DFT results

Formula  System  Theory  Remark  Electric quadrupole coupling constant C_Q of the O-17 nucleus [MHz]  Asymmetry parameter η of the electric field gradient tensor
amorphous InGaZnO4 with a low mass density of 4.75 g cm⁻³  O atom (bonded to 2 In and 1 Zn; to 3 In without the defect; 3.31 Å from the defect) at interstitial H (charge -1; as a hydroxyl; nearest metals Ga at 2.5 Å, Zn at 2.7 Å, In at 2.8 Å, In at 3.1 Å and In at 3.1 Å)  r2SCAN  such values missed their lab check; a learned potential made the glass; metals trap two of the electrons, and in HSE06 such forms are almost never as stable as charge +1; includes a lasting rearrangement of the glass  4.18  0.68